Calculated properties

In5GaAs6 [P3m1]; r2SCAN+D4 (remark: doubtful: it includes the strain energy of another functional's geometry); ΔH$_{f}$: -0.36 eV per atom
Mn$_{4}$Co$_{3}$Ni [I4/mmm]; MEAM (force field) (remark: without LO-TO splitting); highest Γ-point phonon frequency: 264 1/cm
C$_{4}$H$_{5}$N$_{3}$O$_{2}$ [P1], +2% strain applied along the [010] axis; r2SCAN (remark: doubtful); electron effective mass m*: 3.40 m_e
Pb$_{3}$Hg$_{2}$S$_{5}$ [R3m]; rev-vdW-DF2; V/N: 26.9 A^3/atom
Nb$_{3}$MoAl$_{4}$ [Amm2]; r2SCAN; calculated energy band gap: 0.00 eV
CsRbMgCrH$_{6}$ [P3m1], FM; HSEsol; magnetization M: 0.20 Bohr magnetons per atom
CuFeS2 [P-4m2]; r2SCAN (remark: doubtful); ΔH$_{f}$: -0.23 eV per atom [experimental value: CuFeS2 (tetragonal, I-42d): formation enthalpy -190.4 kJ/mol, or -0.4933 eV/atom (298 K)]
TiNb3P4 [Pmm2]; LDA; electronic density of states near the Fermi level (within about 0.2 eV): 0.515 states/eV per atom
Mg$_{2}$Zn$_{2}$SeTe$_{3}$ [P-4m2]; GW (G0W0 from HSE06); calculated lowest direct bandgap: 3.138 eV; median ħω of optical transitions: 6.378 eV
C$_{8}$H$_{10}$ [P2$_{1}$/c], P = 4 GPa; rVV10; calculated energy band gap: 3.75 eV
Sr$_{3}$MgFe$_{2}$O$_{9}$ [P-3m1]; SOGGA11; calculated lowest direct bandgap: 0.610 eV
RbLiCrO4 [P31c]; PBEsol; ΔH$_{f}$: -2.09 eV per atom
ZnMoN$_{2}$ [P6$_{3}$mc]; r2SCAN; unit-cell parameter a: 2.919 Å; length of lattice vector c: 11.43 Å; ρ: 7.452 g/cm3; average nearest-neighbor distance ⟨d$_{NN}$⟩: 1.990 Å
SrCu4Ge3 [P4/mmm]; r2SCAN; electronic density of states near the Fermi level (within about 0.2 eV): 0.383 states/eV per atom
CsAgC$_{2}$ [P4$_{2}$/mmc]; LDA (remark: doubtful: it relaxed to a cell whose proportions differ from the given one's by over 8%); V/N: 27.2 A^3/atom
Fe$_{4}$CoPdAu$_{2}$ [I4/mmm]; PET-OMat-S (machine-learned potential); c$_{44}$: 75.66 GPa; ν (Hill average): 0.334; longitudinal sound velocity v$_{l}$ (polycrystalline): 4.239 km/s; S-wave velocity of the polycrystalline material: 2.114 km/s; Debye temperature derived from elastic moduli: 293.6 K